[PET-OMAD-S (machine-learned potential)] NbZrCN in #123, ordering with P4/mmm symmetry, 33% of pairs unlike: energy per atom referenced to the P4mm-ordered phase with 17% unlike pairs = -14.74 meV per atom